According to ωB97M-V/SMD//B3LYP-D4, the fourth intermediate in the aqueous cleavage of the Si-N bond of SiF3-NHSiH3 (a cluster model of silicon nitride) by water (helped by H2SO4) (3 further explicit waters, etchant at 1 mol/L, its parts already together, associative path; at this point: adduct) has a WBI(Si–O, new bond) of 0.72. At the ωB97M-V/SMD//B3LYP-D4 level, the first intermediate in Si–O bond rupture by aqueous H2F3⁻ attack on a Si(OSiH3)(OH)2–OH cluster representing SiO2 (3 further explicit waters, etchant at 1 mol/L, associative path; at this point: adduct) shows a Wiberg bond index of the Si–O bond to the leaving group of 0.76, an intrinsic atomic orbital partial charge on the central silicon atom of 1.92 e, a q_IAO(leaving O) of -0.93 e and a WBI(Si–F, new bond) of 0.50. At the ωB97M-V/SMD//B3LYP-D4 level, the second intermediate in the aqueous cleavage of the Si-O bond of Si(CF3)(OH)2-OSiH3 (a cluster model of a low-k film or a silane's monolayer) by HF2⁻ (3 further explicit waters, etchant at 1 mol/L, associative path; at this point: adduct) shows a Wiberg bond index of the Si–O bond to the leaving group of 0.38, an intrinsic atomic orbital partial charge on the central silicon atom of 1.77 e, a q_IAO(leaving O) of -0.86 e and a WBI(Si–F, new bond) of 0.55. At the ωB97M-V/SMD//B3LYP-D4 level, the first transition state in the aqueous cleavage of the Si-O bond of Si(NH2)2(OH)-OSiH3 (a cluster model of silicon oxynitride) by two HF (3 further explicit waters, etchant at 1 mol/L, its parts already together, associative path; at this point: Si-F forms and H transfer) shows a Wiberg bond index of the Si–O bond to the leaving group of 0.75, an intrinsic atomic orbital partial charge on the central silicon atom of 1.86 e, a q_IAO(leaving O) of -1.01 e and a Wiberg bond order of the Si–F bond being formed of 0.14. According to ωB97M-V/SMD//B3LYP-D4, the second intermediate in the aqueous cleavage of the Si-O bond of SiF3-OHf(OH)3 (a cluster model of a silicate of Hf) by HF2⁻ (3 further explicit waters, etchant at 1 mol/L, associative path; at this point: adduct) has a Wiberg bond index of the Si–O bond to the leaving group of 0.62, an intrinsic atomic orbital partial charge on the central silicon atom of 1.96 e and a q_IAO(leaving O) of -0.95 e.